{"compound": "Co2VGa", "space_group": "P4/mmm", "method": "r²SCAN", "⟨μ_spin(Co)⟩ including induced moments [μB]": 1.08}
{"compound": "CsSrMn2I8", "space_group": "P-3", "method": "r²SCAN+U+rVV10", "magnitude of ms(Mn) with SOC [μB]": 4.43, "net spin magnetisation including spin-orbit coupling [μB per formula unit]": 9.09}
{"compound": "NiFe2V3(PO4)6", "space_group": "P1", "method": "r²SCAN+U", "P 3p orbital occupancy per atom": 1.0, "VBM-referenced center of mass of the occupied P 3p partial DOS [eV]": -6.59, "O 2p orbital occupancy per atom": 5.0, "VBM-referenced center of mass of the occupied O 2p partial DOS [eV]": -4.42}
{"compound": "MgHf2Zr3N6", "space_group": "C2/m", "method": "r²SCAN", "formation enthalpy [eV atom⁻¹]": -1.84}
{"compound": "La2Mg4RhPd", "space_group": "Amm2", "method": "r²SCAN", "plasma energy ħω_p [eV]": 3.30, "root mean square (RMS) electron velocity on the Fermi surface [×10⁵ m/s]": 4.08, "λ × ρ0 [×10⁻¹⁶ Ω m²]": 19.5, "smallest intraband plasma frequency [eV]": 2.46, "plasma frequency along the direction where it is highest [eV]": 3.98, "ρ × λ (best axis) [×10⁻¹⁶ Ω m²]": 13.4}
{"compound": "NbCo2Zn", "space_group": "P4/mmm", "method": "r²SCAN", "magnetic moment per atom [Bohr magnetons per atom]": 0.00}
{"compound": "Cr2B", "space_group": "C2/m", "method": "r²SCAN", "interband ε2 at 3 eV": 23, "interband ε2 at 5 eV": 11}
{"compound": "BaSrCd2F8", "space_group": "I-4", "method": "r²SCAN + spin-orbit coupling", "hole-band spin splitting [meV]": 0.00, "spin splitting of the conduction band [meV]": 0.00}